Computed values

intermetallic Y2MgCo2 (P4/mbm) by r²SCAN -> net magnetic moment μ 0.00 μB per atom
stumpflite (PtSb) by r²SCAN -> net magnetic moment μ 0.00 μB per atom
RhOF (P21/c) by r²SCAN -> net magnetic moment μ 0.00 μB per atom
intermetallic Rb4Pb9 (I4mm) by GGA-PBE -> net magnetic moment μ 0.00 μB per atom